Experiment gives unstrained Cu2O (Pn-3m) a band gap of 2.2 eV (0 K). According to HSE06+D3(BJ), cuprite Cu2O (-3% strain applied along the [111] axis) has a computed band gap of 2.08 eV. According to GW (G₀W₀@PBE), O3-NaScO2 in R-3m has a computed band gap of 6.45 eV. At the PW91 level, trigonal B2AsSb in P3m1 shows a computed band gap of 0.74 eV. According to B3LYP, tetragonal SrTi2GeO6 in P4/mmm (P = 6 GPa) has a computed band gap of 3.77 eV.